Task: estimate the DFT-PBEsol result for Sr4SSe3 [P4/mmm] (remark: doubtful).
Answer: m$_e$* 0.37 m_0

Q: What does DFT-HSE06 give for TiSn$_3$S$_7$Se [R3m, #160] (-1% axial strain in the [0001] direction)?
A: The m$_e$* is 0.49 m_0.

Task: estimate the MGGAC result for AuScSe$_2$ [P3m1, #156].
Answer: m$_e$* 0.91 m_0

Task: estimate the DFT-PBEsol result for YBiO$_4$ [I4$_1$/amd, #141] (-1.6% biaxial strain parallel to (001)).
Answer: m$_e$* 0.23 m_0

Task: estimate the DFT-PBEsol result for LaLiCdAs$_2$ [P3m1, #156] (+0.75% biaxial strain parallel to (0001)).
Answer: m$_e$* 0.48 m_0

Task: estimate the r2SCAN+rVV10 result for lead(II) bromide [R-3m, #166].
Answer: m$_e$* 0.44 m_0

Q: What does DFT-r2SCAN give for CuGa$_3$As$_2$Se$_2$ [P-4m2, #115]?
A: The m$_e$* is 0.05 m_0.

Task: estimate the DFT (LDA) result for C$_2$F$_3$N [P2$_1$/c, #14] (pressurized to 1.5 GPa) (remark: doubtful).
Answer: m$_e$* 2.96 m_0

Task: estimate the rev-vdW-DF2 result for C$_{16}$H$_{22}$Br$_6$F$_2$As$_2$Sn [P-1, #2] (remark: doubtful: the cell isn't fully relaxed).
Answer: m$_e$* 1.62 m_0

Q: What does r2SCAN+D3(BJ) give for C$_6$H$_4$BCl$_3$N$_2$Se [C2/m, #12] (pressurized to 3 GPa)?
A: The m$_e$* is 2.44 m_0.

Q: What does DFT-HSE06 give for Cs$_2$Na$_2$Mg$_4$Sb$_3$As [I4mm, #107]?
A: The m$_e$* is 0.18 m_0.

Q: What does DFT-PBEsol give for ordered Al$_{0.625}$Ga$_{0.375}$N [C222, #21] (-1.5% axial strain in the [100] direction)?
A: The m$_e$* is 0.33 m_0.